DFT results

| compound | space group | system | theory | remark | result |
|---|---|---|---|---|---|
| zinc blende SiGe | F-43m | boron-oxygen pair (B_{Ge}–O_{i}), ordered alloy, lowest-energy configuration for each charge state | HSE06 | not checked against measurements | charge-state -1 relaxation volume, Fermi level pinned to the valence band edge -4.9 Å^3; ΔV_rel (q = -1, EF = EC) -2.1 Å^3; sensitivity of the defect formation energy to biaxial tensile strain in the (001) plane, charge state -1, electron chemical potential at the VBM 33 meV/%; rate of change of the formation energy with uniaxial-stress tensile strain along [110], q = -1, Fermi energy at the valence band edge, lowest value over orientations -39 meV/%; upper limit over orientations of the formation energy vs. tensile strain slope, uniaxial stress along [110], charge -1, Fermi energy at the valence band edge 71 meV/% |
| hexagonal tantalum disilicide | P6222 | F_{i} diffusion, at the highest-energy saddle point for 3D diffusion, F coordinated by 2 Si and 1 Ta | r2SCAN | rough, from a coarse k-mesh | V_rel 13.0 Å^3 |
| titanium mononitride | - | indium-vacancy pair (In_{Ti}–V_{Ti}), at the global minimum of its migration energy profile | r2SCAN | a rival form or path lies close; not checked against measurements | V_rel 3.7 Å^3 |
| rhombohedral calcium disilicide | R-3m | interstitial calcium (Ca_{i}), most stable open-site configuration found, dumbbells excluded | r2SCAN | - | relaxation volume in a 96-site supercell 20.4 Å^3; Bader charge of the Ca interstitial 1.10 e |
| monoclinic HfO2 | P21/c | C on O's site, in its lowest form at each charge | r2SCAN | not checked against measurements | charge-state -2 relaxation volume, Fermi level pinned to the valence band edge 9.7 Å^3; ΔV_rel (q = -2, EF = EC) 8.0 Å^3; sensitivity of the defect formation energy to biaxial tensile strain in the (001) plane, charge state -2, electron chemical potential at the VBM -146 meV/%; ∂E_form/∂ε for [100] uniaxial loading with free lateral relaxation, tensile strain positive, charge -2, Fermi energy at the VBM -139 meV/% |
| cubic metallic rhodium | Fm-3m | V_Rh at the peak of the γ-line for 1/6[11-2] shear on the (111) plane | r2SCAN | - | relaxation volume Ω_rel in the bulk-like region distant from the fault -5.0 Å^3 |
| GaP | F-43m | In on Ga's site at the antiphase boundary on (110), after sliding sideways from the ideal structure, charge 0 | r2SCAN (VASP) | - | relaxation volume Ω_rel in the bulk-like region distant from the fault 9.5 Å^3 |
| cubic scandium trialuminide | Pm-3m | P at a vacancy trap on the Al sublattice, phosphorus with 4 Sc and 8 Al in its coordination shell | r2SCAN | rough, from a coarse k-mesh | V_rel -3.0 Å^3 |
| wurtzite AlN | P63mc | Ni on Al's site, in its lowest form at each charge | r2SCAN | not checked against measurements | charge-state -1 relaxation volume, Fermi level pinned to the valence band edge 3.4 Å^3; ΔV_rel (q = -1, EF = EC) -3.3 Å^3; sensitivity of the defect formation energy to biaxial tensile strain in the (001) plane, charge state -1, electron chemical potential at the VBM -186 meV/%; rate of change of the formation energy with uniaxial-stress tensile strain along [100], q = -1, Fermi energy at the valence band edge, lowest value over orientations -74 meV/%; upper limit over orientations of the formation energy vs. tensile strain slope, uniaxial stress along [100], charge -1, Fermi energy at the valence band edge -51 meV/% |
| diamond cubic Si | Fd-3m | interstitial Ca, in its lowest form at each charge | r2SCAN | - | charge-state +2 relaxation volume, Fermi level pinned to the valence band edge 24.6 Å^3; ΔV_rel (q = +2, EF = EC) 19.0 Å^3; sensitivity of the defect formation energy to biaxial tensile strain in the (001) plane, charge state +2, electron chemical potential at the VBM -188 meV/%; ∂E_form/∂ε for [110] uniaxial loading with free lateral relaxation, tensile strain positive, charge +2, Fermi energy at the VBM -88 meV/% |
| cubic tantalum metal | Im-3m | osmium substitutional (Os_{Ta}) | r2SCAN | - | relaxation volume in a 216-site supercell -5.6 Å^3; nearest defect atom–Ta distance 2.80 Å; Q_Bader(Os), defect atom -1.89 e |
| CoSi2 | Fm-3m | interstitial Co | r2SCAN | - | relaxation volume in a 192-site supercell 2.8 Å^3; nearest defect atom–Si distance 2.41 Å; Q_Bader(Co), defect atom -0.16 e |
| orthorhombic ReAl6 | Cmcm | rhenium vacancy (V_{Re}) | r2SCAN | - | relaxation volume in a 112-site supercell -6.8 Å^3 |
| θ-aluminium oxide | - | fluorine interstitial defect (F_{i}), at the global minimum of its migration energy profile | HSE06 | not checked against measurements | charge-state -1 relaxation volume, Fermi level pinned to the valence band edge 9.8 Å^3; ΔV_rel (q = -1, EF = EC) 2.5 Å^3 |
| gallium(III) arsenide | - | boron interstitial defect (B_{i}), at the global minimum of its migration energy profile | PBEsol | a rival form or path lies close; the same calculation in r2SCAN missed its lab check | charge-state +1 relaxation volume, Fermi level pinned to the valence band edge 18.4 Å^3; ΔV_rel (q = +1, EF = EC) 35.5 Å^3 |
| cubic nickel monoaluminide | Pm-3m | phosphorus-for-nickel substitution (P_{Ni}) | r2SCAN | - | relaxation volume in a 216-site supercell 5.3 Å^3; nearest defect atom–Al distance 2.55 Å; Q_Bader(P), defect atom -2.01 e |
| orthorhombic palladium monosilicide | Pnma | palladium antisite on the silicon site (Pd_{Si}) | r2SCAN | - | relaxation volume in a 192-site supercell 2.0 Å^3; nearest defect atom–Si distance 2.43 Å; distance of the Pd defect atom from the centre of its site 0.16 Å; Q_Bader(Pd), defect atom -0.41 e |
| β-Ga2O3 | C2/m | interstitial C, in the lowest form on its migration path | PBEsol | not checked against measurements | defect relaxation volume for q = 0 13.1 Å^3 |
| gallium(III) nitride | - | beryllium-for-gallium substitution (Be_{Ga}), lowest-energy structure taken separately for each charge | r2SCAN | not checked against measurements | defect relaxation volume for q = 0 -4.1 Å^3; rate of change of formation energy with (001) in-plane biaxial tensile strain at charge 0 102 meV/%; slope of defect formation energy vs. axial tensile strain, uniaxial stress in the [100] direction, q = 0 35 meV/% |
| beta-Si3N4 | P63/m | C on N's site next to interstitial H, in its lowest form at each charge | HSE06 | the pair may not be bound; not checked against measurements | charge-state +2 relaxation volume, Fermi level pinned to the valence band edge 4.1 Å^3; ΔV_rel (q = +2, EF = EC) 8.6 Å^3; sensitivity of the defect formation energy to biaxial tensile strain in the (001) plane, charge state +2, electron chemical potential at the VBM -322 meV/%; ∂E_form/∂ε for [100] uniaxial loading with free lateral relaxation, tensile strain positive, charge +2, Fermi energy at the VBM -93 meV/% |
| orthorhombic titanium disilicide | Fddd | zinc-for-titanium substitution (Zn_{Ti}), cell axes in order of increasing length a, b, c | r2SCAN | - | relaxation volume in a 192-site supercell 1.9 Å^3; nearest defect atom–Si distance 2.60 Å; Q_Bader(Zn), defect atom 0.28 e |
| 4H-carborundum | - | phosphorus-vacancy pair (P_{C}–V_{C}), lowest-energy structure taken separately for each charge | r2SCAN | not checked against measurements | charge-state +2 relaxation volume, Fermi level pinned to the valence band edge 10.5 Å^3; ΔV_rel (q = +2, EF = EC) 11.2 Å^3; sensitivity of the defect formation energy to biaxial tensile strain in the (001) plane, charge state +2, electron chemical potential at the VBM -286 meV/%; rate of change of the formation energy with uniaxial-stress tensile strain along [100], q = +2, Fermi energy at the valence band edge, lowest value over orientations -176 meV/%; upper limit over orientations of the formation energy vs. tensile strain slope, uniaxial stress along [100], charge +2, Fermi energy at the valence band edge -21 meV/% |
| IrAl | Pm-3m | Cl on Al's site | r2SCAN | - | relaxation volume in a 216-site supercell 7.0 Å^3; nearest defect atom–Ir distance 2.73 Å; Q_Bader(Cl), defect atom -0.51 e |
| m-zirconium oxide | - | strontium-for-zirconium substitution (Sr_{Zr}), lowest-energy structure taken separately for each charge | HSE06 | not checked against measurements | charge-state -2 relaxation volume, Fermi level pinned to the valence band edge 13.4 Å^3; ΔV_rel (q = -2, EF = EC) 14.6 Å^3; sensitivity of the defect formation energy to biaxial tensile strain in the (001) plane, charge state -2, electron chemical potential at the VBM -321 meV/%; ∂E_form/∂ε for [100] uniaxial loading with free lateral relaxation, tensile strain positive, charge -2, Fermi energy at the VBM -145 meV/% |
| magnesia | - | oxygen divacancy (V_{O}–V_{O}), lowest-energy structure taken separately for each charge | DD-r2SCAN | the pair may not be bound; a doubtful electronic state; not checked against measurements | charge-state +2 relaxation volume, Fermi level pinned to the valence band edge 6.5 Å^3; ΔV_rel (q = +2, EF = EC) 27.2 Å^3; (dE_f/dε_∥)_min over orientations, (001) biaxial strain, tension positive, q = +2, EF = E_VBM -103 meV/%; maximum dE_f/dε over defect orientations for biaxial tensile strain in the (001) plane, q = +2, EF at the VBM -103 meV/%; rate of change of the formation energy with uniaxial-stress tensile strain along [110], q = +2, Fermi energy at the valence band edge, lowest value over orientations -55 meV/%; upper limit over orientations of the formation energy vs. tensile strain slope, uniaxial stress along [110], charge +2, Fermi energy at the valence band edge -42 meV/% |
| zircon-type hafnium orthosilicate | - | silicon vacancy (V_{Si}), lowest-energy structure taken separately for each charge | HSEsol | a doubtful state; not checked against measurements | charge-state -4 relaxation volume, Fermi level pinned to the valence band edge 6.0 Å^3; ΔV_rel (q = -4, EF = EC) -8.4 Å^3; sensitivity of the defect formation energy to biaxial tensile strain in the (001) plane, charge state -4, electron chemical potential at the VBM 4 meV/%; rate of change of the formation energy with uniaxial-stress tensile strain along [100], q = -4, Fermi energy at the valence band edge, lowest value over orientations -4 meV/%; upper limit over orientations of the formation energy vs. tensile strain slope, uniaxial stress along [100], charge -4, Fermi energy at the valence band edge 8 meV/% |
| monoclinic indium gallium zinc oxide | P2/m | indium–oxygen divacancy (V_{In}–V_{O}), ordered cations, ground-state configuration in each charge state | DD-r2SCAN | not checked against measurements | defect relaxation volume for q = 0 3.8 Å^3 |
| monoclinic hafnium zirconate | Pc | fluorine-hydrogen pair (F_{O}–H_{i}), ordered alloy, lowest-energy configuration for each charge state | r2SCAN | the pair may not be bound; not checked against measurements | charge-state +2 relaxation volume, Fermi level pinned to the valence band edge 2.8 Å^3; ΔV_rel (q = +2, EF = EC) 7.0 Å^3; sensitivity of the defect formation energy to biaxial tensile strain in the (001) plane, charge state +2, electron chemical potential at the VBM -53 meV/%; ∂E_form/∂ε for [100] uniaxial loading with free lateral relaxation, tensile strain positive, charge +2, Fermi energy at the VBM -60 meV/% |
| cubic carbon | Fd-3m | vacancy-hydrogen pair (V_{C}–H_{i}), lowest-energy structure taken separately for each charge | DD-r2SCAN | - | charge-state -1 relaxation volume, Fermi level pinned to the valence band edge 2.1 Å^3; ΔV_rel (q = -1, EF = EC) 1.2 Å^3; sensitivity of the defect formation energy to biaxial tensile strain in the (001) plane, charge state -1, electron chemical potential at the VBM -110 meV/%; rate of change of the formation energy with uniaxial-stress tensile strain along [110], q = -1, Fermi energy at the valence band edge, lowest value over orientations -85 meV/%; upper limit over orientations of the formation energy vs. tensile strain slope, uniaxial stress along [110], charge -1, Fermi energy at the valence band edge -24 meV/% |
| monoclinic AlCu | C2/m | nickel-for-copper substitution (Ni_{Cu}), Cu(4i) site with dNN = 2.49 Å (to Al), cell angle β = 125° | r2SCAN | - | relaxation volume in a 240-site supercell -2.2 Å^3; nearest defect atom–Al distance 2.43 Å; distance of the Ni defect atom from the centre of its site 0.07 Å; Q_Bader(Ni), defect atom -2.08 e |
| orthorhombic dinickel silicide | Pnma | O_{i} diffusion, O adjacent to 1 Si and 2 Ni at the highest saddle for diffusion parallel to the (001) plane | r2SCAN | rough, from a coarse k-mesh | V_rel 12.0 Å^3 |
| MoSi2 | I4/mmm | off-center F on Mo's site | r2SCAN | - | relaxation volume in a 225-site supercell 4.1 Å^3; nearest defect atom–Si distance 1.68 Å; distance of the F defect atom from the centre of its site 1.19 Å; Q_Bader(F), defect atom -0.95 e |